Computed values

Crystal	Case	Theory	Remark	Result
S at the Σ13 (431)[-111] symmetric tilt grain boundary in bcc Mo	1 solute atom per 1.01 nm²	RPBE	only its sign in r2SCAN was checked against measurements	Rice-Wang change in work of separation per solute atom, solute left in its as-cleaved position (negative if embrittling) -2.43 eV
N at the Σ3 (112)[1-10] symmetric tilt grain boundary in fcc Cu	one solute atom per 0.63 nm²	r²SCAN	only its sign was checked against measurements	effect of solute on work of separation, per solute atom, Rice-Wang (positive = cohesion-enhancing, negative = embrittling), ground-state solute site on either fracture surface -0.81 eV; change in the Griffith work of interfacial separation due to the solute (most stable site on either fracture surface) -0.21 J/m^2
Si at the (10-12)[1-210] symmetric tilt grain boundary of hcp Ru	1 solute atom per 0.69 nm²	GGA-PBEsol	only its sign in r2SCAN was checked against measurements	Rice-Wang change in work of separation per solute atom, solute left in its as-cleaved position (negative if embrittling) 0.05 eV